At the PET-OMat-S (machine-learned potential) level, the Al_Zn defect (next to 4 Te) in Zn5SSe2Te2 (No. 119) (1 in 15) shows a substitutional energy of 0.61 eV.

According to PBEsol, Si substituting for Ga (site 3 of 3) in La2IrPt3Ga4 (C222) (1 in 12) has a substitutional energy of -0.91 eV.

According to r²SCAN, the Ga_In defect in AgInSe2 (silver indium selenide) (No. 166) (1 in 7) has a substitutional energy of 0.51 eV.

According to TM, the La_Ta defect (site 1 of 2) in monoclinic tantalum ditelluride (No. 12) (1 in 9) (remark: doubtful: it includes the strain energy of another functional's geometry) has a substitutional energy of -0.16 eV.